First-principles data

amorphous Al2O3 surface with OH at an areal density of 7.2 nm⁻², F atom (bonded to C, and to Al of the surface) of intact adsorbed CH3F, adsorbed at an areal density of 0.90/nm² | HSE06 ΔSCF on r2SCAN+rVV10 geometries (remark: not checked against measurements; one small patch, and a learned potential made the glass; the surface is metastable, as it has a lower form) | ΔBE(F 1s) vs. F bonded to C in CH3F(g): 0.42 eV